At the PET-OMAD-S (machine-learned potential) level, a neutral W-on-Mo antisite defect (site 4 of 4) in Mo₃W₅Ta (space group P-1, triclinic) (36-atom cell, chemical potentials of the pure elements) shows an E_form of 0.03 eV. At the PBEsol level, TiMo2SiC4 (space group P3m1) shows a K0 of 210 GPa. At the HSE06 level, As on the N site in NbSrNO₂ (space group P4mm, tetragonal) (1/8 substitution) (remark: doubtful: it includes the strain energy of another functional's geometry) shows an energy of substitution of 2.22 eV. According to PBEsol, a neutral Y vacancy in YCoSi (space group P4/nmm) (24-atom cell, from the pure elements) has an E_form of 3.33 eV. According to HSE06, Al₄FeLa (space group Pmma, orthorhombic) (remark: doubtful: it includes the strain energy of another functional's geometry) has a formation energy from the elements of -0.26 eV per atom. According to HSE06, potassium pentaselenide (K₂Se₅) (space group C2/m, monoclinic) has a formation energy from the elements of -0.62 eV per atom. At the r2SCAN level, NiCo₅Se₈ (space group I-4m2, tetragonal) shows a density of states N(E) averaged over approximately EF ± 0.4 eV of 0.613 states/eV per atom. According to PBEsol, Ir on the Ge site in hexagonal Mn₃Ge (1/6 substitution) has an energy of substitution of -0.17 eV. At the PBEsol level, Ru on the Rh site in RhInF₆ (space group R-3, rhombohedral) (1/4 substitution) shows an energy of substitution of 0.04 eV. At the LDA level, MnFe2Pt2Ni5 (space group P4/mmm) shows a density of states N(E) averaged over approximately EF ± 0.4 eV of 1.905 states/eV per atom, a spin polarisation in the vicinity of the Fermi level of 4.19 % and a largest atomic spin magnetic moment of 1.420 μ_B. At the MACE-MPA-0 (machine-learned potential) level, Pb₄Au₂Sr₃ (space group C2/m, monoclinic) shows a K0 of 31 GPa. At the HSE06 level, Ni₃GeSi₂ (space group P2₁/m, monoclinic) shows a calculated band gap Eg of 0.00 eV. According to TM, Fe substituting for Rh in V7Rh (space group Im-3m) (1 in 4) (remark: doubtful: it includes the strain energy of another functional's geometry) has an energy of substitution of 0.70 eV. According to r2SCAN, a neutral Te-on-Ir antisite defect in PdIrLa₄Te₂ (space group P2/m, monoclinic) (simulation box of 32 atoms) has a density of states N(E) averaged over approximately EF ± 0.4 eV of 0.649 states/eV per atom. At the HSE12 level, NiRu (space group P3m1, trigonal) shows a density of states N(E) averaged over approximately EF ± 0.4 eV of 0.588 states/eV per atom. According to vdW-DF2, W₆Ta₅Ti (space group Immm, orthorhombic) has a calculated band gap Eg of 0.00 eV.